Crystal & Symmetry & System & Functional & Remark & Result \\
\hline
the intermediate in the aqueous cleavage of the Si-N bond of SiH3-NHSiH3 (a cluster model of hydrogen-rich nitride or polysilazane) by HF with H3O⁺ & - & 3 further explicit waters, etchant at 1 mol/L, its parts already together, associative path; at this point: adduct & B3LYP-D4/C-PCM & - & internuclear distance of the scissile Si–N bond to the leaving group 2.153 Å; interatomic distance between Si and F in the new bond 1.736 Å; new bond–leaving group bond angle 179 ° \\
Si(110) slab with H atoms on the remaining surface sites & - & band of the Si-H stretch of SiH bonded to three Si (3 modes per cell) at the reacting site before the step SiHCl3(g) → SiHCl2* + Cl* (at two bonded surface atoms (bare Si and bare Si)), 1.3 nm² cell & r²SCAN+rVV10 & - & harmonic wave number of the lowest-energy mode in the band 2134 cm-1; harmonic wavenumber of the highest mode in the band 2157 cm-1 \\
Ag at the coincidence interface of Cu(111) with β-Si3N4(0001) & - & most stable interstitial site, one solute atom per 0.50 nm², matched at 9:1 surface cells, rotated by 0°, Si3N4 strained by -0.3% and -0.3% & r2SCAN & not checked against measurements; an idealized interface, with no sites tried inside the Si3N4 & solute segregation energy, referenced to a substitutional site in bulk Cu (negative values favour segregation) 1.02 eV \\
H interstitial in 1:1:2 (In:Ga:Zn) amorphous In-Ga-Zn oxide & - & mean over sites & r2SCAN & a learned potential made the glass; not checked against measurements; in r2SCAN it would probably ionise first at some sites & smallest activation energy for an elementary H jump between metal cations, charge state -1 0.77 eV \\
Si4O5N2 on Si(001) & - & Si dangling bond (backed by three Si, a model of the Pb1 centre) near the interface, 1.1 Å into the Si from interface 2 & HISS & one site in one model; one charge is only metastable; the same calculation in HSE06 failed its lab check & 0/-1 CTL with respect to the VBM of Si 1.47 eV \\
Nb on Hf's site beside a vacancy of S in free-standing monolayer 1T-HfS2 & - & - & HSE06 & depends on the cell's size; not checked against measurements & association energy (neutral defects, > 0 is attractive) 1.00 eV \\
N adatom on the Ru(0001) surface with an initial N areal density of 5.9 nm⁻² & - & 1.02 nm² cell & r²SCAN+rVV10//rev-vdW-DF2 & the same calculation in rev-vdW-DF2 missed its lab check on clean surfaces & formation energy relative to NH$_3$(g) and H$_2$(g) 0.79 eV; change in E$_{ads}$ with respect to the pristine surface (positive = less strongly bound) 1.17 eV \\
electron-attachment-induced cleavage of vapor-phase CH$_2$FCH$_2$F into neutral CH$_2$FCH$_2$ and the atomic fluorine anion & - & parent molecule: 1,2-difluoroethane & ωB97M-V//ωB97X-D3(BJ) & not checked against measurements & E$_{th}$ (thermochemical, 0 K) 1.46 eV \\
a-In–Ga–Zn–O with cation ratio In:Ga:Zn = 3:1:2 & - & Zn atom (neighbours O at 1.87, 1.92, 2.00 and 2.02 Å; nearest metal Zn at 2.86 Å; 2.52 Å from the defect) at interstitial H (charge +1; as a hydroxyl; nearest metals Zn at 2.5 Å, In at 2.5 Å, Zn at 2.7 Å, In at 2.8 Å and Ga at 3.5 Å) & HSE06 ΔSCF on r²SCAN geometries & not checked against measurements; a learned potential made the glass; includes a lasting rearrangement of the glass; without the cell's charged background, about 0.2 eV higher per unit of positive charge & Zn 2p core-level binding energy shift relative to the Zn average in the defect-free film 0.49 eV \\
germanium & - & interstitial germanium ($\mathrm{Ge_{i}}$), at the measured lattice, charge 0, atom: Ge with 5 Ge at 2.44 to 2.62 Å, bonded to the defect's own Ge & r²SCAN ΔSCF & such values missed their lab check; one k-point can split like atoms by about 0.3 eV & binding-energy shift of the Ge 2p photoemission peak from its position in the defect-free material 0.10 eV; initial-state component of the germanium 2p XPS chemical shift, referenced to the defect-free host 0.20 eV; final-state relaxation contribution to the Ge 2p BE shift from the perfect-lattice value -0.10 eV \\
PFO* dissociation to PF* + O* at the (110) surface of molybdenum & - & - & rev-vdW-DF2 & - & d(O–P) at the transition state for the bond being cleaved 1.97 Å; modulus of the imaginary harmonic frequency of the transition structure on a rigid slab 227 cm-1; net Bader charge on the adsorbate in the activated complex -1.20 e; zero-point energy contribution to the forward activation barrier -0.04 eV \\
α-quartz SiO2 & P3221 & As on Si's site next to F on O's site, charge +1, spin 1/2, about C1 symmetry, nucleus: O with 2 Si at 1.64 Å, 2.59 Å from the atom with the most spin & DD-PBE0 on HSE06 geometries & this charge is never the stable one & isotropic ¹⁷O hyperfine constant A$_{iso}$ -87.6 MHz; A$_{dip}$(¹⁷O) (A∥ = A$_{iso}$ + 2A_dip) -17.2 MHz; Voronoi spin population of the atom 0.110 electrons \\
(10$\bar{1}$0)-plane 180° domain wall of wz-AlN & - & the zigzag inversion boundary IDB*, at +3% biaxial strain across the polar axis & HSE06 on r²SCAN+rVV10 geometries & not checked against measurements; small changes of the gap are unreliable & calculated electronic band gap (of a single domain, on the supercell's k-mesh) 5.0 eV; calculated electronic band gap (with the walls, on the supercell's k-mesh) 4.9 eV; valence band edge relative to the single-domain value 0.07 eV; CBM shift with respect to the single domain -0.03 eV \\
bare Pnma-NiSi(010) (shortest cell edge along b) & - & surface Ni atom (bonded to 4 Si, and to Cl of the adsorbate; 0.1 Å above the adsorbate-free surface's top heavy atom; one of 2 alike) beside intact adsorbed MoCl5, coverage 0.89 per nm² & PBEsol ΔSCF on r²SCAN+rVV10 geometries & its lab check passed, but had no case like this; the thin slab distorts; the surface is metastable, as it has a lower form; partly dissociated, with a bond stretched by over 18%; at best metastable, as a reacted form is lower & Ni 2p3/2 binding energy shift relative to the substrate peak -0.86 eV \\
gallium(III) nitride & - & complex formed by a tin-on-gallium substitution and a nitrogen vacancy ($\mathrm{Sn_{Ga}}$–$\mathrm{V_{N}}$), net spin 1 μB at charge +1 and 0 μB at charge 0 & DD-r²SCAN & - & transition level ε(+/0) measured from the VBM 2.87 eV; donor ionization energy (+/0) 0.82 eV \\
bare Co(0001) & - & surface Co atom (bonded to 9 Co, and to 2 C of the adsorbate; 0.2 Å above the adsorbate-free surface's top heavy atom) beside intact adsorbed acetylacetone (enol), coverage 1.19 per nm² & PBEsol ΔSCF on r²SCAN+rVV10 geometries & its lab check passed, but had no case like this; about the mean of a spin-split line & Co 2p3/2 binding energy shift relative to the substrate peak -0.08 eV \\